[r²SCAN+rVV10] CdBe4Te5 [P21], (301) surface: surface formation energy = 0.5 J/m²